First-principles data

Q: What does r2SCAN+rVV10 give for Bi2Se2S [R3m, no. 160]?
A: The 298 K rms displacement ⟨u_c²⟩^(1/2) of bismuth atoms is 0.136 Å, the rms displacement of Bi perpendicular to c at 298 K is 0.101 Å, the 298 K rms displacement ⟨u_c²⟩^(1/2) of selenium atoms is 0.122 Å, the rms displacement of Se perpendicular to c at 298 K is 0.097 Å, the 298 K rms displacement ⟨u_c²⟩^(1/2) of sulfur atoms is 0.129 Å and the rms displacement of S perpendicular to c at 298 K is 0.101 Å.